First-principles data

| formula | symmetry | case | method | remark | result |
|---|---|---|---|---|---|
| magnesium and silicon co-doped zinc blende AlN, 12.5 at.% Mg and 12.5 at.% Si on the cation sublattice | - | zero stress, one Al$_{36}$Mg$_{6}$Si$_{6}$N$_{48}$ special quasirandom structure (SQS) | r²SCAN+rVV10 | - | volume per cation site 20.93 Å^3 |
| gas-phase dissociation BEt2Cl → BEtCl + C2H5 | - | - | PBE0-D3(BJ)//ωB97X-D3(BJ) | not checked against measurements | BDE(0 K) 4.17 eV |
| solid Pd(C12H28NP2Te2)2 (C12H28NP2Te2 has SMILES CC(C)P(=[Te])(N=P([Te-])(C(C)C)C(C)C)C(C)C) | - | 1 formula unit per primitive cell of the P$\bar{1}$ molecular crystal | r²SCAN-D4//rev-vdW-DF2 | the same calculation in rev-vdW-DF2 missed its lab check on differences between like compounds | energy of sublimation in the static-lattice approximation 196.9 kJ mol⁻¹; sublimation enthalpy at 298 K, estimated as the static lattice energy magnitude minus 2RT 191.9 kJ mol⁻¹; dispersion component (D4) of the static energy of sublimation 139.6 kJ mol⁻¹ |
| amorphous Si3N4 with 4.3 NH2 and 4.3 NH per nm² | - | reaction [C5H7O2]* + Ru(dmbd)(CO)3 → [C5H7O2]Ru(dmbd)(CO)2* + CO (Ru(dmbd)(CO)3 = tricarbonyl(2,3-dimethylbutadiene)ruthenium) at a full inhibitor layer of acetylacetone (enol) (bound by Hacac + NH2* → C5H7O2* + NH3; 3.4 per nm²), less one molecule per cell,, 1.16 nm² cell, gas at 10 Pa | transition-state theory on rev-vdW-DF2//r²SCAN+rVV10 | not checked against measurements; its edge-sharing tetrahedra may be unusually reactive; one patch of a glass that a learned potential made; the slab has a lower form; with estimated vibrations | Arrhenius activation energy of the gaseous product's desorption step, 250 °C 0.13 eV; 250 °C desorption rate constant of the gaseous product, as log10(k/s⁻¹) 12.9 |
| unsupported 2-cation-layer (111) slab cleaved from ferroelectric o-HfO$_{2}$ (Pca21) | - | P ∥ c, F⁻(ads) on the P+ face and substitutional F_O on the P− face, 1 of each per 45 Å² cell | HSE06 on r²SCAN+rVV10 geometries | not checked against measurements; the k-mesh can miss a band edge | bulk-based EA of the positively polarized surface 2.59 eV; EA (bulk band edge, negative polar face) 1.90 eV |
| bixbyite In2O3 | Ia-3 | Li on In's site, C2-symmetric In site, charge -2, no free-carrier scattering | r²SCAN + T-matrix and Boltzmann transport | this method missed its lab check on dopants that give free carriers; the defect's scattering is probably a little low; the change in the bonds probably reaches beyond the atoms calculated; rough, as an atom is too loosely held to be harmonic | 300 K lattice thermal conductivity at a defect density of 1E17 cm-3 13.4 W m⁻¹ K⁻¹; phonon thermal conductivity at room temperature and a defect density of 1 × 10¹⁸ cm⁻³ 13.4 W m⁻¹ K⁻¹; lattice thermal conductivity at room temperature for a defect concentration of 1 × 10¹⁹ cm⁻³ 13.1 W m⁻¹ K⁻¹; lattice thermal conductivity κ$_{L}$ (300 K, 1e20 defects/cm³) 10.9 W m⁻¹ K⁻¹; κ$_{lat}$(300 K) at a defect concentration of 1×10²¹ cm⁻³ 6.05 W m⁻¹ K⁻¹ |
| reaction of the HF$_{2}$⁻ anion with Si(OSiH$_{3}$)(OH)F–OSiH$_{3}$ (model compound for SiO$_{2}$) that cleaves the Si–O linkage in water | - | 1 M etchant, 3 more waters treated explicitly, associative channel | ωB97M-V/SMD//B3LYP-D4 | this method missed its lab check | ΔG‡(25 °C, largest rise from reactants or any earlier minimum) 42.1 kJ mol⁻¹; base-10 logarithm of the per-bond Eyring rate in s⁻¹ at 25 °C and an etchant concentration of 1 mol L⁻¹ 5.4; log_10 of the second-order transition-state theory rate constant per bond in M⁻¹ s⁻¹ (25 °C, dilute limit) 5.4 |
| thermally driven ALD of rhodium on Rh(211) with [Rh(η5-C5H5)(η2-C2H4)2] in the first half-cycle and H$_{2}$O in the second | - | doses: 10 Pa for 2 s then 100 Pa for 10 s, with 5 s purges | a mean-field microkinetic model on r²SCAN+rVV10//rev-vdW-DF2 (worse than guessing on published processes) | this model missed its lab check; every site acts as a step edge in the model; the precursor already loosens a ligand as it lands; the model has no sink for the precursor's carbon, so any that stays limits growth; no sign that the precursor is stable; the slab's lower magnetic state isn't used | T$_{max}$ of the ALD window (temperature scan from 50 to 400 °C) 400 °C |
| TiN | Fm$\bar{3}$m, no. 225 | mode I cleavage on (110), cleaved between atomic layers 1.50 Å apart, each surface terminated by both Ti and N | r2SCAN | r2SCAN probably overstates the clean faces' magnetism | decohesion stress at 1.05 Å opening without atomic relaxation 34.4 GPa; decohesion stress at 1.4 Å opening without atomic relaxation 22.9 GPa; decohesion stress at 1.9 Å opening without atomic relaxation 10.5 GPa; decohesion stress at 2.6 Å opening without atomic relaxation 4.15 GPa; decohesion stress at 3.6 Å opening without atomic relaxation 1.25 GPa |
| one Li adatom on unsupported graphene with a tri-vacancy | - | - | rev-vdW-DF2 on r²SCAN+rVV10 geometries | not checked against measurements; leaving the opening costs more | energy barrier for passing through the monolayer from the landing site 0.38 eV |
| CuAl$_{2}$ | I4/mcm, no. 140 | (1 0 0) surface, outer planes as cut: Cu2/Al2/Al2/Cu2 at depths of 0.0/1.0/2.1/3.0 Å, axes: 6.0 × 6.0 × 4.9 Å | rev-vdW-DF2 | not checked against measurements | E$_{surf}$ (at mid-range chemical potentials) 1.72 J/m2; E$_{surf}$ (Al-poor limit) 1.69 J/m2; E$_{surf}$ (Al-rich limit) 1.75 J/m2 |
| Si(100)-(2×1), with one H on each dimer atom | - | etch step (*Si)2(*SiH)SiH + HCl(g) → (*Si)2SiHCl + *SiH2 (HCl breaking the Si-Si dimer bond; doped with P; P in place of a subsurface Si, two bonds from the site), 1.18 nm² cell | rev-vdW-DF2//r²SCAN+rVV10 | not checked against measurements; a state is metallic, and so sensitive to the k-mesh; for very heavy doping, and the dopant's effect is uncertain by about 0.1 eV | energy change on forming the product from the separated reactants -0.73 eV |
| Li+Nb co-substituted rocksalt GaN (cation-site fractions: 12.5% Li, 12.5% Nb) | - | zero stress, one Ga$_{36}$Li$_{6}$Nb$_{6}$N$_{48}$ special quasirandom structure (SQS) | LDA | the same calculation in HSE06 missed its lab check | calculated E$_{g}$ (counting any defect levels) 1.29 eV |
| interface model of monoclinic HfO$_{2}$(001) on a-SiO$_{2}$ | - | Hf atom (bonded to 7 O at 2.05 to 2.27 Å; 2.6 Å from the defect's centre; 1.0 Å into the monoclinic HfO2 from the interface) at an O vacancy with added 2 H (charge +4; 0.9 Å into the amorphous SiO2 from the interface) in a stack | PBEsol ΔSCF on HSE06 geometries | atoms' shifts narrowly missed their lab check; one small model of the interface; includes a wider rearrangement of the stack; atoms move off their sites; the passivant doesn't stay bonded at the defect; the defect has rebonded away from its first site; the frozen core made Hf's shifts 21% too large in test molecules | shift in the hafnium 4f binding energy from its average in the interior of the monoclinic HfO$_{2}$ in the structure without the defect 1.38 eV; initial-state Hf 4f binding-energy shift with respect to the mean peak position inside the monoclinic HfO$_{2}$ without the defect 1.25 eV; Hf 4f core-level shift due to final-state effects, taking as reference the mean line inside the defect-free monoclinic HfO$_{2}$ layer 0.13 eV |
| amorphous form of InGaZnO$_{4}$ | - | In atom (bonded to 6 O; 2.50 Å from the defect) at an O vacancy holding two H (charge +2; as one H on metal and a hydroxyl; the missing O was bonded to 2 Ga and 1 Zn; nearest metals Ga at 2.0 Å, Zn at 2.1 Å, Ga at 2.5 Å, Ga at 3.1 Å and In at 3.4 Å) | HSE06 on r²SCAN geometries | such values missed their lab check, which had only other elements; a learned potential made the glass | ¹¹⁵In quadrupolar coupling constant C_Q 130 MHz |
| amorphous indium-gallium oxide (1:2 In:Ga) | - | O atom (bonded to 1 In and 2 Ga; 3.34 Å from the defect) at interstitial H (charge +1; as a hydroxyl; nearest metals Ga at 2.4 Å, Ga at 2.5 Å, In at 2.6 Å, In at 2.9 Å and In at 3.1 Å) | r2SCAN | such values missed their lab check; a learned potential made the glass | ¹⁷O quadrupolar coupling constant C_Q 4.93 MHz; asymmetry parameter η of the electric field gradient tensor 0.40 |
| individual Fe atom on a free-standing 1H-MoS$_{2}$ membrane with a hole of one Mo atom and the six S atoms bonded to it | - | - | r²SCAN+rVV10 | this method missed its lab check; the empty opening is metastable | adsorption energy at the most stable site, relative to the isolated atom (positive = bound) 5.79 eV; energy at the most stable site relative to bulk Fe -0.91 eV; ΔE at the most stable site, relative to an adatom on the defect-free sheet -3.72 eV |
| w-MgTe with a 180° domain wall on (11$\bar{2}$0) | - | armchair 180° wall, a-lattice strained biaxially by -3%, ⊥ P$_{s}$ | r²SCAN+rVV10 | not checked against measurements; small changes of the gap are unreliable | calculated E$_{g}$ (of a single domain, on the supercell's k-mesh) 3.09 eV; calculated E$_{g}$ (with the walls, on the supercell's k-mesh) 3.14 eV; E$_{VBM}$ − E$_{VBM}$(single domain) -0.01 eV; change in conduction band minimum from the single-domain value 0.04 eV |
| a-In–Ga–Zn–O with cation ratio In:Ga:Zn = 10:1:1 | - | O atom (bonded to 2 In and 1 Zn; to 3 In and 1 Zn without the defect; 2.72 Å from the defect) at an O vacancy (charge +2; the missing O was bonded to 3 In; nearest metals In at 2.4 Å, In at 2.6 Å, In at 2.9 Å, In at 2.9 Å and Zn at 3.2 Å) | r2SCAN | not checked against measurements; a learned potential made the glass; without the cell's charged background, about 0.2 eV higher per unit of positive charge; with the core hole its sign may differ | initial-state O 1s binding energy relative to the average for oxygen in the defect-free film 0.13 eV; initial-state ΔBE(O 1s) vs. the same atom without the defect -0.13 eV |
| reaction InHF$_{2}$(g) + e⁻ → InHF(g) + F⁻(g) | - | - | B2GP-PLYP-D3(BJ)//ωB97X-D3(BJ) | not checked against measurements | thermodynamic threshold energy at 0 K 1.36 eV |
| gaseous Mo(SiH3)F4 | - | name: tetrafluoro(silyl)molybdenum | ωB97M-V//ωB97X-D3(BJ) | not checked against measurements | adiabatic ionization energy (rearranged cation) 7.36 eV |
| isolated neutral B–Ir diatomic system | - | state: lowest found, energy reference: free atoms | scalar-relativistic LDA | not checked against measurements; lacks spin-orbit coupling, which matters here | interaction energy at a separation of 1.3 Å -0.264 eV; interaction energy at a separation of 1.4 Å -3.855 eV; interaction energy at a separation of 1.5 Å -5.815 eV |
| HF attack on a Si(OSiH$_{3}$)F$_{2}$-OSiH$_{3}$ cluster representing SiO$_{2}$ with Si–O bond rupture in aqueous medium | - | 1 further explicit water, etchant at 1 mol/L, associative path | ωB97M-V/SMD//B3LYP-D4 | this method missed its lab check | E$_{el}$(product complex) − E$_{el}$(separated reactants) -21.7 kJ mol⁻¹ |
| β-ZrF4(100) with one added ZrF4 unit | - | reaction Zr* + 4 F* + 2 C2H6(g) → ZrF2(C2H5)2(g) + 2 HF(g) at the added Zr atom (originally bonded to 6 F), 1.54 nm² cell | ωB97M-V//r²SCAN+rVV10 | r2SCAN+rVV10 missed its lab check on which materials etch | overall reaction energy, normalized per atom removed 6.97 eV |
| polar orthorhombic (Pca21) Hf0.5Zr0.5O2 with Ge on 6.25% of the cation sites | - | (111) film at -2% biaxial strain, one quasi-random Hf15Zr15Ge2O64 cell | r²SCAN+rVV10 | - | theoretical density 8.277 g cm⁻³; effective polar-mode frequency 300 1/cm |
| H$_{2}$S adsorbed on bare tetragonal SrTiO$_{3}$(001) with SrO termination | - | coverage 0.83 per nm², reacted: split into SH (on Sr) and H (on O), 1 S-H bond opened | RPBE-D3//r²SCAN+rVV10 | not checked against measurements; the real surface's reconstruction is left out; other products may be lower | reactive chemisorption energy, gas-phase reference (negative = exothermic) -1.94 eV |
| a single Al adatom at a B step (with a triangular microfacet) of Al(111) | - | - | transition-state theory on PBEsol with r²SCAN+rVV10's prefactor | the same calculation in r2SCAN+rVV10 missed its lab check on barriers; only a scale, as the barrier is under 3 kT | terrace diffusion hop rate per path at 100 °C 3e+11 s⁻¹; terrace diffusion hop rate per path at 250 °C 6.1e+11 s⁻¹; terrace diffusion hop rate per path at 400 °C 9.1e+11 s⁻¹ |
| the gas-phase ion-pair formation e⁻ + TeOF4 → TeF4⁺ + O⁻ + e⁻ | - | - | B2GP-PLYP-D3(BJ)//ωB97X-D3(BJ) | not checked against measurements | thermodynamic threshold energy at 0 K 12.56 eV |
| bare W(110) | - | reaction AlMe3 → AlMe2* + Me* (AlMe3 = trimethylaluminium) at a full inhibitor layer of (dimethylamino)trimethylsilane (bound by SiMe3(NMe2) → SiC5H14N* + ½ H2; 2.0 per nm²), 1.48 nm² cell, gas at 10 Pa | transition-state theory on rev-vdW-DF2//r²SCAN+rVV10 | not checked against measurements; the product can fall back, so it assumes a further step that takes 1 s; with estimated vibrations | log10 of the net rate per site in s⁻¹ at 150 °C, for this reaction in the absence of competing ones 0.5; log10 of the net rate per site in s⁻¹ at 250 °C, for this reaction in the absence of competing ones -2.5; log10 of the net rate per site in s⁻¹ at 350 °C, for this reaction in the absence of competing ones -4.5 |
| tetragonal ZrO$_{2}$:Y,Mo (P42/nmc, 12.5% Y and 6.25% Mo relative to all cations) | - | zero stress, one Zr$_{26}$Y$_{4}$Mo$_{2}$O$_{64}$ special quasirandom structure (SQS) | r2SCAN | not checked against measurements; the tetragonal cell is distorted, and is tetragonal only on average | mean electronic dielectric constant 5.04 |
| gas-phase dissociation SiPhCl3⁺ → SiPhCl2⁺ + Cl | - | - | ωB97M-V//ωB97X-D3(BJ) | not checked against measurements | dissociation energy (T = 0 K) 2.25 eV |
| clean GaN(10$\bar{1}$0) | - | Hf atom (in C6H18HfN3; bonded to 3 N, and to 2 N of the surface) of the adsorbed product of the step Hf(NMe2)4 → Hf(NMe2)3* + NMe2*, adsorbate coverage of 1.01 per nm² | HSE06 ΔSCF on r²SCAN+rVV10 geometries | not checked against measurements; the product may have lower forms; less sure for a transition metal in a compound | shift of the Hf 4f7/2 core-electron binding energy (CEBE) from that of Hf bonded to 4 N in an isolated Hf(NMe2)4 molecule 1.08 eV |